LaCuS3 in R-3c by r2SCAN meta-GGA => formation enthalpy -1.25 eV/atom
NpTe (neptunium monotelluride) in Pm-3m, No. 221 by MACE-MPA-0 (machine-learned potential) => formation enthalpy -0.58 eV/atom
Ir3Ni4 in C2/m, No. 12 by PET-OMat-S (machine-learned potential) => atomic volume 12.4 A^3/atom
MgSr in Pm-3m, No. 221 by BLYP => atomic volume 37.9 A^3/atom